{"compound": "NbFeIr₂", "space_group": "P4/mmm, no. 123", "system": "neutral Fe on the Nb site (FeNb), 32-site supercell", "method": "DFT-r2SCAN", "mean density of states in a window of roughly ±0.4 eV centred on E_F [states/eV per atom]": 0.744, "electron spin polarization in an energy window around E_F [%]": -26.08, "total spin magnetic moment of the cell [Bohr magnetons]": 25.72, "highest spin moment of any atom [Bohr magnetons]": 3.340}